Crystal; Space group; System; Method; Remark; Result
antiperovskite Rb3AuO; -; neutral missing O atom (v_O), 40-atom simulation cell; HSE06; -; "computed width of the largest electronic gap close to EF 0.579 eV; net spin magnetization integrated over the cell 0.000 μ_B; maximum local spin moment 0.000 μ_B"
niobium vanadium boride (Nb2V2B3); C2/m; -; PET-OMAD-S (machine-learned potential); -; "shear modulus (VRH average) 114.5 GPa; isotropic Young's modulus in the Voigt–Reuss–Hill (VRH) scheme 282.1 GPa; ν_VRH 0.232; aggregate compressional wave velocity VP 7.249 km/s; polycrystalline transverse sound velocity 4.284 km/s; ΘD (elastic) 614.3 K"
Ti-Ta-W-Mo compound TiTa2W2Mo4; C2/m; -; PBEsol; without LO-TO splitting; highest Γ-point phonon frequency 292 1/cm
Ti-Rh-Al compound Ti6Rh7Al16; Fm-3m; Zr incorporated on the Ti sublattice (Zr_Ti), on 1 of 6 sublattice sites; HSE06; doubtful: it includes the strain energy of another functional's geometry; substitutional energy -0.51 eV